According to r²SCAN+D3(BJ)-ATM, ordered Hf0.25Zr0.75O2 in P1 (remark: doubtful: it includes the strain energy of another functional's geometry) has an energy relative to the composition-weighted average of HfO2 and ZrO2 in their Pca21 forms of 0.097 meV/atom.
According to SevenNet-l3i5 (machine-learned potential), HfZrO4 in Pc has an energy relative to the composition-weighted average of HfO2 and ZrO2 in their Pca21 forms of 1.548 meV/atom.